First-principles data

Task: estimate the r2SCAN result for tetragonal K$_3$O$_4$Cl in I4/mmm.
Answer: D$_{calc}$ 2.172 g/cm³, mean NN distance 2.002 Å, a 4.120 Å, c 19.53 Å and ⟨d⟩ from the Cl site to its 6 NNs 3.011 Å

Q: What does PBEsol give for cubic Ti$_2$WNi in Fm-3m (+1.5% strain applied along the [001] axis)?
A: The volume is 14.3 A^3/atom.